Calculated properties

compound, symmetry, case, method, remark, result
a-InGaZnO (In:Ga:Zn = 5:1:6), -, "Ga atom (bonded to 4 O; 2.85 Å from the defect) at interstitial H (charge -1; as a hydroxyl; nearest metals In at 2.6 Å, In at 2.7 Å, In at 2.7 Å, Zn at 2.8 Å and Ga at 2.9 Å)", r²SCAN, "not checked against measurements; a learned potential made the glass; metals trap two of the electrons, and in HSE06 such forms are almost never as stable as charge +1; includes a lasting rearrangement of the glass; without the cell's charged background, about 0.2 eV higher per unit of positive charge; with the core hole its sign may differ", initial-state contribution to the Ga 1s binding energy shift from the average over Ga atoms in the defect-free film 0.15 eV; initial-state Ga 1s core-level binding energy shift relative to the same atom in the defect-free structure 0.11 eV
Tl₂Li₅, "R3̄m, rhombohedral", r2SCAN-optimized geometry, HSE06 + Boltzmann transport with a constant mean free path, the same calculation in r2SCAN missed its lab check, effective carrier density derived from the magnitude of the averaged Hall coefficient at 295 K 6.14 ×10²² cm⁻³; Hall mobility per nm of mean free path at 295 K 0.795 cm²/Vs
Al (aluminium), "Fm3̄m, cubic", "(111) cleavage with S replacing Al atoms at the fracture plane, 3.63 S atoms/nm² (1 per 4 primitive surface cells), charge-neutral supercell, cleaved between atomic layers 2.30 Å apart", r²SCAN+rVV10 on r²SCAN geometries, not checked against measurements, "change in work of separation per S solute atom vs. the undoped crystal, without surface relaxation -1.07 eV; rigid-block cohesive strength estimated at the separation of maximum traction in r2SCAN 9.01 GPa; relative change in peak traction compared with the pure crystal, estimated at the r2SCAN peak opening -35.7 %"
"methylated a-SiO₂ representing SiOCH, with surface densities of 2.8 nm⁻² for Si-CH₃ and 1.4 nm⁻² for OH", -, "butylsilane adsorbed, supercell area 1.45 nm², p_gas = 10 Pa", transition-state theory on ωB97M-V//r²SCAN+rVV10, not checked against measurements; one patch of a glass that a learned potential made; the slab may have a lower form, "lg θ_eq for molecular adsorption at 250 °C, with no reactions considered -7.5"